Calculated properties

[a mean-field microkinetic model on r²SCAN+rVV10//rev-vdW-DF2 (worse than guessing on published processes)] Co grown on Co(0001) by thermal ALD from Co(EtCp)2 followed by O2 and then NH3, doses: 10 Pa for 2 s then 100 Pa for 10 s then 100 Pa for 10 s, with 5 s purges (remark: this model missed its lab check; the model has no sink for the precursor's carbon, so any that stays limits growth; saturation is unsure, as dense layers rebuild the surface): T_min of the ALD window (scan range 50–400 °C) = 375 °C
[a mean-field microkinetic model on rev-vdW-DF2 (worse than guessing on published processes)] thermal atomic layer deposition of molybdenum on Mo(111) with MoCp(CO)2(NO) as the precursor and H2O as the co-reactant, doses: 10 Pa for 2 s then 100 Pa for 10 s, with 5 s purges (remark: this model missed its lab check; the precursor already loosens a ligand as it lands; the model has no sink for the precursor's carbon, so any that stays limits growth; saturation is unsure, as dense layers rebuild the surface; rests on which adsorbates are assumed to crowd each other; the precursor may go on decomposing, so the real window may end far lower; the film may be impure): T_min of the ALD window (scan range 50–400 °C) = 325 °C
[a mean-field microkinetic model on rev-vdW-DF2 (worse than guessing on published processes)] AB-type thermal ALD process for Rh on Rh(100) (A = Rh(C2H4)2(acac), B = N2H4), doses: 10 Pa for 2 s then 100 Pa for 10 s, with 5 s purges, acac: acetylacetonate (remark: this model missed its lab check; the model has no sink for the precursor's carbon, so any that stays limits growth; rests on which adsorbates are assumed to crowd each other; the precursor may go on decomposing, so the real window may end far lower; the film may be impure): T_min of the ALD window (scan range 50–400 °C) = 375 °C
[a mean-field microkinetic model on rev-vdW-DF2 (worse than guessing on published processes)] Ir(EtCp)(COD)/NH3 thermal ALD process for Ir on Ir(211), doses: 10 Pa for 2 s then 100 Pa for 10 s, with 5 s purges, cod: 1,5-cyclooctadiene (remark: this model missed its lab check; every site acts as a step edge in the model; the precursor already loosens a ligand as it lands; the model has no sink for the precursor's carbon, so any that stays limits growth; the precursor may go on decomposing, so the real window may end far lower; the film may be impure): T_min of the ALD window (scan range 50–400 °C) = 325 °C
[a mean-field microkinetic model on RPBE//rev-vdW-DF2 (worse than guessing on published processes)] thermally activated (plasma-free) ALD of CoSi2 on CoSi2(110) exposing both Co and Si, half-cycles in the order CoCl2, Si3H8, doses: 10 Pa for 2 s then 100 Pa for 10 s, with 5 s purges (remark: this model missed its lab check; growth may be false or begin too cold, as the functionals may put it too far downhill; growth from the precursor alone may be false; some by-products' volatility is assumed; a dose's limit may be the assumed depth at some temperatures): T_min of the ALD window (scan range 50–400 °C) = 75 °C, upper temperature limit of the ALD window (scanned from 50 to 400 °C) = 400 °C
[a mean-field microkinetic model on rev-vdW-DF2 (worse than guessing on published processes)] thermal ALD of MoSi2 from MoBr4 followed by SiH4 and then H2 on the Si-terminated h-MoSi2(10-11) surface, doses: 10 Pa for 2 s then 100 Pa for 10 s then 100 Pa for 10 s, with 5 s purges (remark: this model missed its lab check; growth from the precursor alone may be false; some by-products' volatility is assumed; saturation is unsure, as dense layers rebuild the surface; the precursor may go on decomposing, so the real window may end far lower; the film may be impure; a dose's limit may be the assumed depth at some temperatures): T_min of the ALD window (scan range 50–400 °C) = 200 °C, upper temperature limit of the ALD window (scanned from 50 to 400 °C) = 400 °C
[a mean-field microkinetic model on optB88-vdW//rev-vdW-DF2 (worse than guessing on published processes)] CoAl grown by thermal ALD on Al/Co-terminated CoAl(110) with a Co(TMEDA)Cl2 → Al(CH3)2Cl → H2 cycle, doses: 10 Pa for 2 s then 100 Pa for 10 s then 100 Pa for 10 s, with 5 s purges, tmeda: tetramethylethylenediamine (remark: this model missed its lab check; the window may not be saturated; the model has no sink for the precursor's carbon, so any that stays limits growth): T_min of the ALD window (scan range 50–400 °C) = 325 °C